crystal; space group; case; functional; result; measured
Bi₂Ba₂S₇; Imma, no. 74; -; r²SCAN; "ρ 4.803 g cm⁻³; average nearest-neighbor distance ⟨dNN⟩ 2.627 Å; lattice parameter along the a axis 10.99 Å; cell length b 11.21 Å; unit-cell parameter c 10.30 Å; mean radius of the first coordination shell around the sulfur site 2.609 Å"; -
Sc₂SiSe; R3̄m, no. 166; -; r²SCAN; "ρ 3.946 g cm⁻³; average nearest-neighbor distance ⟨dNN⟩ 2.721 Å; lattice parameter along the a axis 3.852 Å; unit-cell parameter c 19.35 Å; average distance from the Se site to its 6 nearest neighbors 2.802 Å"; -
NiMo₄Ta; P3m1, no. 156; -; GGA-PBEsol; "ρ 11.33 g cm⁻³; average nearest-neighbor distance ⟨dNN⟩ 2.683 Å; lattice parameter along the a axis 2.736 Å; unit-cell parameter c 14.09 Å; average distance from the Ta site to its 12 nearest neighbors 2.858 Å"; -
IrNb₅; C2/m, no. 12; -; r²SCAN; "ρ 10.53 g cm⁻³; average nearest-neighbor distance ⟨dNN⟩ 2.794 Å; lattice parameter along the a axis 10.24 Å; cell length b 3.308 Å; unit-cell parameter c 6.454 Å; ∠(a, c) of the conventional cell 108.6 °"; -
Ti₂WZr₂C₅; R3̄m, no. 166; R3̄m atomic arrangement with 25% mixed pairs; r²SCAN; "ρ 7.678 g cm⁻³; average nearest-neighbor distance ⟨dNN⟩ 2.219 Å; lattice parameter along the a axis 3.172 Å; unit-cell parameter c 77.75 Å"; -
OsAc₂KSe₆; Fm3̄m, no. 225; -; r²SCAN; "ρ 6.820 g cm⁻³; average nearest-neighbor distance ⟨dNN⟩ 2.720 Å; lattice parameter along the a axis 10.41 Å; average distance from the K site to its 6 nearest neighbors 2.764 Å"; -
NaNiO2; P2/c; -; GGA-PBEsol; "ρ 4.805 g cm⁻³; average nearest-neighbor distance ⟨dNN⟩ 1.972 Å; lattice parameter along the a axis 2.796 Å; cell length b 6.242 Å; unit-cell parameter c 5.297 Å; ∠(a, c) of the conventional cell 121.8 °"; NaNiO2 (monoclinic low-temperature form, C2/m): density 4.72 g/cm³
SbB₄P₅; R3m, no. 160; -; r²SCAN; "ρ 3.750 g cm⁻³; average nearest-neighbor distance ⟨dNN⟩ 2.014 Å; lattice parameter along the a axis 3.189 Å; unit-cell parameter c 48.24 Å; average distance from the Sb site to its 4 nearest neighbors 3.042 Å"; -
Au₄In₂SbP; I4/mmm, no. 139; -; GGA-PBEsol; "ρ 11.57 g cm⁻³; average nearest-neighbor distance ⟨dNN⟩ 2.680 Å; lattice parameter along the a axis 5.505 Å; unit-cell parameter c 11.09 Å; average distance from the P site to its 6 nearest neighbors 2.686 Å"; -
Tl2AsGeH; P21/m; -; r2SCAN+rVV10; "ρ 7.938 g cm⁻³; average nearest-neighbor distance ⟨dNN⟩ 2.305 Å; lattice parameter along the a axis 5.920 Å; cell length b 3.721 Å; unit-cell parameter c 10.62 Å; ∠(a, c) of the conventional cell 94.49 °"; -
Na2AuGaF6; C2/m; -; GGA-PBEsol; "ρ 4.852 g cm⁻³; average nearest-neighbor distance ⟨dNN⟩ 2.002 Å; lattice parameter along the a axis 6.986 Å; cell length b 8.669 Å; unit-cell parameter c 5.487 Å; ∠(a, c) of the conventional cell 118.5 °"; -
BaGe₂Te₃; P3̄m1, no. 164; -; HSE; "ρ 5.804 g cm⁻³; average nearest-neighbor distance ⟨dNN⟩ 3.110 Å; lattice parameter along the a axis 4.435 Å; unit-cell parameter c 22.36 Å; average distance from the Ge site to its 6 nearest neighbors 3.047 Å"; -